Computed values

PET-MAD-S 1.6 (machine-learned potential) predicts that a Si-for-Ge substitution (Si_Ge) in a sheet of TaGeTe4 (1 in 6) has an energy of substitution of 0.24 eV.
HSE06 hybrid DFT gives an As-for-N substitution (As_N) in Ti2ZnN in P63/mmc (1 in 8) (remark: doubtful: it includes the strain energy of another functional's geometry) an energy of substitution of 5.36 eV.
DFT (PBEsol) predicts that an Y-for-Cr substitution (Y_Cr) in cubic Laves phase TiCr2 (1 in 16) has an energy of substitution of 3.64 eV.
DFT-LDA gives a Hf-for-Sc substitution (Hf_Sc) (14-fold site) in Sc3Rh4Zn in R-3m (1 in 12) (remark: doubtful: it includes the strain energy of another functional's geometry) an energy of substitution of -0.16 eV.
HSE06 hybrid DFT predicts that a B-for-C substitution (B_C) (next to 2 Ta and 4 Ti) in TaTi3C4 in Pm-3m (1 in 16) (remark: doubtful) has an energy of substitution of 0.63 eV.
HSE06 hybrid DFT predicts that a Pb-for-Bi substitution (Pb_Bi) in PtPdAuBi in F-43m (1 in 8) has an energy of substitution of -0.16 eV.
r2SCAN meta-GGA gives Pd substituting for Ta (site 1 of 2) in 4Hb-TaS2 in P63/mmc (1 in 12) (remark: doubtful: it includes the strain energy of another functional's geometry) an energy of substitution of 3.11 eV.
DFT-LDA gives a C-for-As substitution (C_As) (site 2 of 2) in InGa2P2As in P3m1 (1 in 6) (remark: doubtful: it includes the strain energy of another functional's geometry) an energy of substitution of 2.87 eV.